Computed values

An O atom (bonded to 3 In and 1 Ga; 3.38 Å from the defect) at an O vacancy holding one H (charge +1; as H on metal; the missing O was bonded to 4 In; nearest metals In at 2.2 Å, In at 2.2 Å, In at 2.4 Å, In at 2.6 Å and In at 3.6 Å) in indium gallium oxide (amorphous, 2 In per 1 Ga) was studied in LAK on r²SCAN geometries (remark: such values missed their lab check; a learned potential made the glass), where its quadrupole coupling C_Q of ¹⁷O equals -1.59 MHz.
A nearest-neighbor Al_Ga–Al_Ga pair in wurtzite gallium(III) nitride (charge 0, atom: Al with 4 N at 1.89 to 1.90 Å, part of the defect) was studied in r²SCAN ΔSCF (remark: such values missed their lab check, which had only other elements), where its core-level Al 2p binding-energy shift (relative to Al on Ga's site at charge 0) equals 0.03 eV, its initial-state part of the Al 2p shift (relative to Al on Ga's site at charge 0) equals 0.03 eV and its final-state (screening) part of the Al 2p shift (relative to Al on Ga's site at charge 0) equals 0.00 eV.
Within collision-limit rate theory on PBE0-D3(BJ)//ωB97X-D3(BJ), the gas-phase ligand exchange MgCp2 + Al(CH3)3 → Mg(CH3)Cp + Al(CH3)2Cp (remark: not checked against measurements; no saddle was found, and the real rate may be far lower; one step's saddle wasn't found in DFT) is found to have a log10 of an upper bound on the rate constant in cm³ molecule⁻¹ s⁻¹ (100 °C, high-pressure limit) of -19.3, a log10 of an upper bound on the rate constant in cm³ molecule⁻¹ s⁻¹ (200 °C, high-pressure limit) of -17.0, a log10 of an upper bound on the rate constant in cm³ molecule⁻¹ s⁻¹ (300 °C, high-pressure limit) of -15.5 and a log10 of an upper bound on the rate constant in cm³ molecule⁻¹ s⁻¹ (400 °C, high-pressure limit) of -14.4.
Within rev-vdW-DF2, the band of the Si-O stretch of OH bonded to Si (the lower in wavenumber of 2 such; one mode per cell) at the reacting site after the step O-H* + SiMe3(NC4H8) → O-SiMe2(NC4H8)* + CH4 on amorphous SiO2 with 4.1 OH per nm² (1.5 nm² cell) (remark: one small patch, and a learned potential made the glass; the product may have lower forms) is found to have a mean length of the stretching bonds of 1.639 Å.
Within PBEsol at r²SCAN's lattice, a nearest-neighbor S_C–S_C pair in carbon (Fd-3m) (charge state -1, Cs symmetry) is found to have a mean distance from S to 2 C neighbours (for the defect's S) of 1.657 Å.
the midway stacking between AbBcBbA BcCaCcB and AbBcBbA CaAbAaC of a parallel MoSi2N4 bilayer (with +4% biaxial strain applied, stacking notation starts at the bottom, capitals mark anions) was studied in r²SCAN+rVV10 (remark: not checked against measurements), where its energy relative to AbBcBbA BcCaCcB stacking equals 17.11 meV per unit cell and its interlayer spacing between the facing atomic planes equals 3.072 Å.
An H atom (neighbours In at 1.80 Å (which has 4 O), Zn at 2.13 Å (4 O); nearest O at 2.49 and 2.62 Å) at an O vacancy with one H 2.4 Å away (charge 0; as H on metal; the missing O was bonded to 2 In, 1 Ga and 1 Zn; the metals nearest to the vacant site are In at 2.0 Å, In at 2.1 Å, Ga at 2.2 Å, Zn at 2.5 Å and Zn at 3.6 Å) in amorphous In-Ga-Zn oxide (In:Ga:Zn = 1:3:2) was studied in DFT-r2SCAN (remark: a learned potential made the glass; this form is never the stable one in HSE06), where its net s spin on the atom (in its PAW sphere) equals 0.008 electrons.
Within DFT-r2SCAN, B diffusion along the Mo Σ13(431)[-111] symmetric tilt GB (bcc) (remark: this method missed its lab check) is found to have a segregation energy from its most stable site in bulk Mo (negative if bound) of -2.60 eV.
One impact of a neutral 25 eV Ar atom on TiN(111), with a full layer of O in the places of the next N (incident along the normal, on a line that passes 0.46 Å from O 0.9 Å above the top and 1.34 Å from Ti at the top, slab at 0 K, at the moment of the greatest force on the projectile) was studied in DFT-r2SCAN (remark: not checked against measurements; one trajectory, not a mean), where its potential energy (relative to the slab at rest and the projectile far away) equals 9.84 eV.
C on O's site next to Sr on Zr's site in monoclinic ZrO2 (P21/c) (charge -1, spin 1/2, on the O site with 3 Zr at a mean 2.09 Å, about C1 symmetry, nucleus: Zr with 7 O at 2.05 to 2.27 Å, 3.13 Å from the atom with the most spin) was studied in r²SCAN on HSE06 geometries (remark: the isotropic part is numerically unsure by about 3 MHz; the isotropic part lacks core polarization; in a test radical the isotropic part was over 25% off the all-electron value), where its isotropic ⁹¹Zr hyperfine coupling a equals -14.3 MHz.
Pd at the fcc Cu Σ17(410)[001] symmetric tilt grain boundary (1 solute atom per 0.79 nm²) was studied in DFT-PBEsol (remark: the same calculation in r2SCAN missed its lab check), where its segregation energy from a substitutional site in bulk Cu (negative if bound) (most stable site) equals -0.49 eV.
an adlayer of tmeda on Al-terminated Ni2Al3(10-11) (1.93 nm² cell, tmeda: tetramethylethylenediamine) was studied in rev-vdW-DF2 (remark: not checked against measurements), where its mean adsorption energy per adsorbate (negative if bound) (0.5 per nm²) equals -1.71 eV, its mean adsorption energy per adsorbate (negative if bound) (1.0 per nm²) equals -1.61 eV, its mean adsorption energy per adsorbate (negative if bound) (1.6 per nm²) equals -1.43 eV and its mean adsorption energy per adsorbate (negative if bound) (2.1 per nm²) equals -1.26 eV.
the formation of CH3* and OH* from CH3OH* on iridium (111) precovered with PF3 at an areal density of 2.9 × 10¹⁴ cm⁻² (slab area 1.03 × 10⁻¹⁴ cm² per cell) was studied in optB88-vdW//rev-vdW-DF2 (remark: the same calculation in rev-vdW-DF2 missed its lab check on clean surfaces' barriers), where its activation barrier from the adsorbed reactant equals 1.96 eV, its reverse activation barrier from the separately adsorbed products equals 1.98 eV, its energy of the transition state relative to the gas-phase reactant equals 1.14 eV and its energy of the transition state less that on the clean surface, both relative to the gas equals -0.27 eV.
Within DFT-r2SCAN, Mg-doped Si (Fd-3m, 3.12 at.% substitutional Mg, 1.5×10²¹ cm⁻³) (periodic doping, neutral charge state, lattice vectors held at pristine r2SCAN values, -43m symmetry at the dopant) (remark: not checked against measurements; the moment in the relaxation may come from a coarse k-mesh) is found to have a magnetic moment per dopant of 0.89 μB.
Within DFT-r2SCAN, interstitial H in ZrSiO4 (I41/amd) (charge -1, C2h symmetry) is found to have a mean distance from H to 2 Si neighbours (for the defect's H) of 1.613 Å and a net spin moment of 0 μB.
BAs (F-43m) at 6.25% C occupancy of the B site (2.3×10²¹ C atoms per cm³) (periodic neutral impurities, r2SCAN lattice of the undoped host, spin-orbit coupling neglected) was studied in DFT-r2SCAN (remark: not checked against measurements), where its Fermi level above the conduction band edge (undoped host with as many electrons in jellium) equals 0.442 eV.